## hexagonal ZrW$_2$AlC$_2$ [P6$_3$/mmc]
TM results
volume: 12.9 Å³/atom

## Sr3Ga [P4/mmm]
TM results
volume: 40.1 Å³/atom